Simulation summary

SiH₃(NiPr₂) adsorbed on the clean TiN(100) surface, molecularly adsorbed at 0.86 per nm²; vdW-DF2; shortest bond from adsorbate Si to surface N: 1.79 Å